Computed values

Crystal  Space group  Case  Method  Remark  Result  experiment
tetragonal ZnSiSb₂  I4̄2d  V_Zn⁰, in the zinc-rich limit  r²SCAN  -  formation enthalpy 1.4 eV  -
orthorhombic CaB₂C₆  Fmm2  -  DD-RSH-CAM  -  calculated DD-RSH-CAM band gap 1.13 eV  -
tetragonal W₁₆O  P4̄m2  spin-paired calculation  r²SCAN  -  calculated density 18.62 g/cm³; cohesive energy per atom 7.63 eV per atom; DOS at the Fermi level 0.447 per eV per atom  -
orthorhombic HfGeTe₃(101) surface  Pnma  -  r²SCAN  -  specific surface energy 0.1 J/m2  -
tetragonal CdIn₂GeAs₄  I4̄2m  -  r2SCAN+rVV10  -  calculated density 5.59 g/cm³; E_hull (compound itself excluded from the hull) 6 meV per atom; cohesive energy per atom 3.11 eV per atom  -
orthorhombic TeSeO₄  Ima2  -  r²SCAN  -  calculated density 4.76 g/cm³; E_hull (compound itself excluded from the hull) -11 meV per atom; cohesive energy per atom 3.59 eV per atom  TeSeO4 (Cc): density 4.927 g/cm³ (X-ray diffraction)
Ti3C2N  Immm  -  r²SCAN  -  atomic volume 10 Å3/atom  -
orthorhombic perovskite CdHfO₃  -  V_O⁰, in the oxygen-rich limit  r²SCAN  -  formation enthalpy 5.0 eV  -
trigonal LaFeTeO₆  P3̄1c  -  HSE06  -  calculated band gap 3.8 eV  -
hexagonal Sc₆IrTe₂  P6̄2m  -  r²SCAN  -  atomic volume 22 Å3/atom  -
cubic Y₁₂Ni₆Cd(110) surface  Im3̄  slab: large  RPBE  -  RPBE adsorption energy of H₂O -0.68 eV; RPBE adsorption energy of NH₃ -0.70 eV; RPBE adsorption energy difference (H₂O minus NH₃) 0.023 eV  -
BaZn(SeO3)2  P21/c  (12-1) surface  r2SCAN+rVV10  perhaps lowered by a distortion  specific surface energy 0.6 J/m2  -
cubic K₆CdBr₈  Fm3̄m  -  r2SCAN+rVV10  -  hole polaron level above the VBM 2.38 eV; E_ST (hole) 0.87 eV; hole hopping activation energy E_a 0.16 eV  -
CaCoAsH  P4/nmm  (102) surface  r²SCAN  -  work function φ 3.6 eV  -
cubic BaAuGa(201) surface  P2₁3  -  r2SCAN+rVV10  -  work function φ 3.1 eV  -
Ag8ZnAl7O16  P-3m1  -  r2SCANh  -  formation energy from the elements -2.0 eV per atom  -
tetragonal BiIn₄Te₃  I4/mmm  temperature: 1200  PET-MAD, by classical dynamics at 300 K  -  linear thermal expansivity at room temperature by molecular dynamics using a universal machine-learned force field 22.1 ppm/°C  -
orthorhombic TaCo₂B₄(015) surface  Immm  spin-paired calculation  r²SCAN  -  work function φ 4.7 eV  -
cubic Cr₂Ir(311) surface  Fd3̄m  spin-paired calculation  r²SCAN  -  specific surface energy 3.2 J/m2  -
pyrite PtP₂  -  -  r2SCAN+rVV10  -  modulus of rigidity (G) 135 GPa; Young's modulus of elasticity 329 GPa  -
dolomite CaMg(CO3)2  R-3  -  r2SCAN+U  -  modulus of rigidity (G) 48 GPa; Young's modulus of elasticity 123 GPa  shear modulus 45 GPa (dolomite), Young's modulus 116.6 GPa (dolomite)
orthorhombic La₅Sn₄  Pnma  -  r²SCAN  the magnetic order is undecided  maximum magnetic moment on an individual atom 0.13 Bohr magnetons; magnetisation μ_0M 0.03 T; abs(P(E_F)) 24 %  -
tetragonal Pt₅AgSi(112) surface  P4/mmm  -  r²SCAN  -  specific surface energy 1.5 J/m2  -
monoclinic Ag₂Al₂SeS₃  C2  Cd_Al  the study of a defect in DD-RSH-CAM (with r2SCAN's lattice and size correction)  -  donor level below the CBM (DD-RSH-CAM) 2.84 eV; defect acceptor level above the VBM (DD-RSH-CAM) 0.77 eV; min(E_T − E_V, E_C − E_T) for the deepest defect level in DD-RSH-CAM 0.77 eV  -